Calculated properties

Q: What does DD-RSH-CAM give for 4H-SiC [P63mc] (-2.4% biaxial strain in the (0001) plane)?
A: The theoretical band gap is 3.19 eV.
Measurements on unstrained SiC (4H, P63mc) find a band gap of 3.3 eV (indirect).

Task: estimate the PBEsol result for L12 VPt3.
Answer: theoretical band gap 0.00 eV

Task: estimate the vdW-DF2 result for TiMo7 [Cmmm].
Answer: theoretical band gap 0.00 eV

Task: estimate the HSE06 result for Ba2AuTlO4 [P4/mmm] (on the lattice of Ba2AuInO4) (remark: doubtful).
Answer: theoretical band gap 0.35 eV